First-principles data

K3Li2Be6F17 [R3]; r²SCAN; net spin moment: 0.00 μ_B/atom
Mn3Se2S [#63]; r²SCAN+rVV10; net spin moment: 0.00 μ_B/atom
ScAlF6 [#225]; PBE0; net spin moment: 0.00 μ_B/atom
Lu2Hf4O11 [#12]; r²SCAN; net spin moment: 0.00 μ_B/atom
CuBe3AlSe5 [#1]; r²SCANh; net spin moment: 0.00 μ_B/atom
Ca2AlCrO5 [#46]; r²SCAN+U; net spin moment: 0.00 μ_B/atom
SrNiSn3 [#107]; PBE; net spin moment: 0.00 μ_B/atom
Rb2OsNbO6 [P-6m2]; r²SCAN; net spin moment: 0.00 μ_B/atom
Zn2GeON2 [#36]; r²SCAN; net spin moment: 0.00 μ_B/atom
KMn4As3 [#123]; r²SCAN; net spin moment: 0.00 μ_B/atom
LuMn6Ge6 [#191]; PBE; net spin moment: 0.00 μ_B/atom
CuScS2 [#62]; r²SCAN; net spin moment: 0.00 μ_B/atom
C6H16P2O4 [#2]; r²SCAN+rVV10; net spin moment: 0.00 μ_B/atom
CsPr2CuTe4 [#63]; PBE (remark: 4f moments left out); net spin moment: 0.00 μ_B/atom
Li2C2O4 [P21/c]; r²SCAN+rVV10; net spin moment: 0.00 μ_B/atom
double perovskite Sr2MnReO6; r²SCAN; net spin moment: 0.36 μ_B/atom [experiment: saturation moment per atom 0.28 μB (double perovskite, 4.2 K, at 5 T)]
Lu2PaS4 [#10]; r²SCAN (remark: the magnetic order is undecided); net spin moment: 0.19 μ_B/atom
FeCoNiGe [#31]; r²SCAN; net spin moment: 0.00 μ_B/atom
copper niobium sulfide [#111]; PBE; net spin moment: 0.00 μ_B/atom
CdGaBO4 [#82]; r²SCAN; net spin moment: 0.00 μ_B/atom
SrFe2F6 [#70]; r²SCAN+U; net spin moment: 0.89 μ_B/atom
Nb3S7 [#174]; r²SCAN (remark: the magnetic order is undecided); net spin moment: 0.00 μ_B/atom
Cs2NaTiCl6 [#225]; PBE; net spin moment: 0.10 μ_B/atom
MnPdF4 [#14]; r²SCAN+U; net spin moment: 0.50 μ_B/atom